Simulation summary

| compound | system | method | remark | out-of-plane polar cation–anion displacement in cation layer 1 [Å] | out-of-plane polar cation–anion displacement in cation layer 2 [Å] | out-of-plane polar cation–anion displacement in cation layer 3 [Å] | out-of-plane polar cation–anion displacement in cation layer 4 [Å] | out-of-plane polar cation–anion displacement in cation layer 5 [Å] | out-of-plane polar cation–anion displacement in cation layer 6 [Å] |
|---|---|---|---|---|---|---|---|---|---|
| tetragonal PbTiO₃(001) thin film (space group P4mm) with aluminum (001) top and bottom electrodes shorted together | 16 cation planes thick, ending in TiO2 below and PbO above, fcc Al strained to fit the film, abrupt single-domain model, polarized away from the top interface, planes counted from the interface that the polarization points away from | r2SCAN+rVV10 | not checked against measurements; an electrode reconstructed | 0.49 | 0.26 | 0.34 | 0.27 | 0.35 | 0.27 |
| MFM capacitor at 0 V (ferroelectric: Pca21 ZrO₂ (111), both electrodes: Pd (111)) | 6 cation planes thick, fcc Pd strained to fit the film, abrupt single-domain model, polarization counted from cubic fluorite, planes counted from the interface that the polarization points away from | r2SCAN+rVV10 | not checked against measurements | 0.14 | 0.17 | 0.16 | 0.16 | 0.16 | 0.21 |
| shorted capacitor of wurtzite Al0.67Sc0.33N (0001) on Ti-ended TiN(111) and under W(110) | 8 cation planes thick, ordered alloy with zigzag chains of the rarer cation, rock-salt TiN and bcc W strained to fit the film, abrupt single-domain model, polarized away from the top interface, planes counted from the interface that the polarization points away from | r2SCAN+rVV10 | not checked against measurements; the bottom electrode is strained by up to 5.6% | 0.55 | 0.53 | 0.53 | 0.53 | 0.53 | 0.53 |
| a shorted capacitor of tetragonal (P4mm) BaTiO3 (001) between Pt(001) electrodes | 17 cation planes thick, ending in BaO, fcc Pt strained to fit the film, abrupt single-domain model, with La in place of all the outermost cations at its top interface, polarized away from the top interface, planes counted from the interface that the polarization points away from | r2SCAN+rVV10 | not checked against measurements | 0.04 | 0.14 | 0.18 | 0.14 | 0.15 | 0.15 |